According to anisotropic Eliashberg theory in r2SCAN, CuTi2BSe2 (space group P3m1, No. 156) (spin-orbit: if heavy) has a Tc (anisotropic Eliashberg, r2SCAN, any SOC correction included) of 0.0 K. According to anisotropic Eliashberg theory in r2SCAN, CuBe6 (space group R-3, No. 148) (spin-orbit: if heavy) has a Tc (anisotropic Eliashberg, r2SCAN, any SOC correction included) of 0.2 K. At the anisotropic Eliashberg theory in r2SCAN level, Nb2Ru6B (space group Fm-3m, No. 225) (spin-orbit: if heavy) shows a Tc (anisotropic Eliashberg, r2SCAN, any SOC correction included) of 1.2 K. At the anisotropic Eliashberg theory in r2SCAN level, Mg2Ni3Cd3 (space group P4/mmm, No. 123) (spin-orbit: if heavy) shows a Tc (anisotropic Eliashberg, r2SCAN, any SOC correction included) of 0.0 K. According to anisotropic Eliashberg theory in r2SCAN, TiMoB4 (space group P6/mmm) (spin-orbit: if heavy) has a Tc (anisotropic Eliashberg, r2SCAN, any SOC correction included) of 10.2 K. According to anisotropic Eliashberg theory in r2SCAN, CaNb2CN2 (space group R-3m, No. 166) has a Tc (anisotropic Eliashberg, r2SCAN, any SOC correction included) of 0.0 K. At the anisotropic Eliashberg theory in r2SCAN level, LiTi4N5 (space group I4/m, No. 87) (spin-orbit: if heavy) shows a Tc (anisotropic Eliashberg, r2SCAN, any SOC correction included) of 6.4 K. At the anisotropic Eliashberg theory in r2SCAN level, AgGaAl (space group F-43m, No. 216) (spin-orbit: if heavy) shows a Tc (anisotropic Eliashberg, r2SCAN, any SOC correction included) of 2.4 K. According to anisotropic Eliashberg theory in r2SCAN, Cs7Ag4 (space group C2/m, No. 12) (spin-orbit: if heavy) has a Tc (anisotropic Eliashberg, r2SCAN, any SOC correction included) of 0.0 K. According to anisotropic Eliashberg theory in r2SCAN, SrGe2 (space group I41/amd, No. 141) (spin-orbit: if heavy) has a Tc (anisotropic Eliashberg, r2SCAN, any SOC correction included) of 6.8 K. At the anisotropic Eliashberg theory in r2SCAN level, Ti3GaC2 MAX phase shows a Tc (anisotropic Eliashberg, r2SCAN, any SOC correction included) of 0.0 K. At the anisotropic Eliashberg theory in r2SCAN level, ScGe (space group Pnma, No. 62) (spin-orbit: if heavy) shows a Tc (anisotropic Eliashberg, r2SCAN, any SOC correction included) of 0.0 K.